Computed values

monoclinic Ga$_2$O$_3$, N$_{\mathrm{O}}$–F$_{\mathrm{O}}$, charge +1, spin 1/2, on the O site with 3 Ga at a mean 1.91 Å and the O site with 3 Ga at a mean 1.87 Å, about C1 symmetry, nucleus: Ga with 3 O at 1.83 to 1.86 Å and 1 N at 1.89 Å, 1.89 Å from the atom with the most spin / DD-PBE0 on HSE06 geometries / quadrupole coupling eQVzz/h of ⁶⁹Ga 14.6 MHz / net spin on the atom (in its Voronoi cell) -0.001 electrons